Simulation summary

1. Ca2Pd6Sb (C2/m, no. 12), (0 0 1)-oriented surface, slab thickness = 12.1 Å: r2SCAN electronic DOS in a window of about ±0.2 eV centered on the Fermi energy 0.422 states/eV per atom
2. Hf2ZrCN2 (Immm, no. 71), (0 1 0)-oriented surface, slab thickness = 11.4 Å: HSE06 electronic DOS in a window of about ±0.2 eV centered on the Fermi energy 0.218 states/eV per atom
3. ZrCrB (P4/nmm, no. 129), (0 0 1)-oriented surface, slab thickness = 6.7 Å: SCAN+rVV10 electronic DOS in a window of about ±0.2 eV centered on the Fermi energy 0.784 states/eV per atom
4. Sc4Ru3Co (I4/mmm), (100) surface, 4.4 Å film: HSE03 electronic DOS in a window of about ±0.2 eV centered on the Fermi energy 0.522 states/eV per atom, spin polarization near the Fermi level -15.77 %, maximum local spin moment 1.907 μ_B